Q: What does DFT (r2SCAN) give for CaO2 (Pna21)?
A: The static dielectric constant κ is 9.

Task: estimate the DFT (LDA) result for CsKCaBrI₃ (Imm2, orthorhombic).
Answer: ΔH_f -1.9 eV atom⁻¹

Q: What does hybrid DFT (HSE06) give for sodium lanthanum osmium hydride (NaLaOsH₆) (F4̄3m, cubic)?
A: The ΔH_f is -0.6 eV atom⁻¹.

Task: estimate the DFT (PBEsol) result for RbBa2AgBr6 (R3) (remark: doubtful).
Answer: hole effective mass (harmonic mean over directions) 4.519 m_e